When ZrAuSn (Pnma) is calculated with r²SCAN, the DOS within ~0.4 eV of EF is 0.417 states/eV per atom.

In the lab, unstrained Cu2CdSnS4 (stannite, I-42m) shows a band gap of 1.24 eV (300 K, direct, average or recommended value). We ran SCAN0 on černýite (copper cadmium tin sulfide) (+1% [110] uniaxial strain) and found that its calculated electronic band gap is 2.0 eV.

We ran HSE on YCr₂Si₂ (I4/mmm) and found that its calculated electronic band gap is 0.0 eV.

We ran optB88-vdW on CaPbSeS (P4mm) and found that its effective mass of electrons is 0.15 m₀.

We ran GGA-PBEsol on Co₂PdSi₂ (P4/mbm) (under biaxial strain of +2.4% in the (100) plane, other dimensions fixed) and found that its DOS within ~0.2 eV of EF is 0.576 states/eV per atom, its strain energy is 20.04 meV atom⁻¹ and its direction-averaged in-plane stress σip (positive for tension) is 11.03 GPa.

When Ba₄NiBiO₈ (Cmmm) is calculated with BLYP (remark: doubtful: it includes the strain energy of another functional's geometry), the ΔHf is -2.1 eV/atom.

We ran HSE on Zr₃TiO₈ (P4̄3m) and found that its ΔHf is -3.5 eV/atom.

When Hg₈SeTe₇ (R3m) (keeping the Cd₈SeTe₇ lattice) is calculated with r²SCAN, the mean nearest-neighbour distance is 2.805 Å and the average nearest-neighbor distance at the 4-coordinate Hg site is 2.818 Å.

When VSeS (Pm) (ferromagnetic configuration) is calculated with v2-sregTM, the magnetization M is 0.3 μB per atom.

When TaNbW6 (Cmmm) is calculated with PET-OMat-S (machine-learned potential), the V/N is 17 Å³ per atom.

When C₆Al₂Cl₁₀N₂S₄ (P1̄) is calculated with r²SCAN+rVV10, the calculated Eg (direct) is 0.904 eV.

We ran HSE on Ca₃NiMnO₆ (R3̄c) (remark: not the ground state) and found that its calculated electronic band gap is 4.1 eV.

We ran r²SCAN on Zr4N2O5 (I4cm) (+2% biaxial strain in the (110) plane, other dimensions held) and found that its strain energy is 14.89 meV atom⁻¹ and its direction-averaged in-plane stress σip (positive for tension) is 9.495 GPa.

We ran HSE on Ga₄AlAs₃Sb₂ (Imm2) (+1.5% (100) biaxial strain) and found that its calculated Eg (direct) is 0.745 eV, its strain energy is 4.878 meV atom⁻¹ and its direction-averaged in-plane stress σip (positive for tension) is 2.098 GPa.

We ran GGA-PBEsol on PdPtGe (P6₃mc) (+2.4% (0001) biaxial strain) and found that its V/N is 16 Å³ per atom.

We ran HSE on Pb₃MgS₄ (P4/mmm) and found that its effective mass of electrons is 0.17 m₀.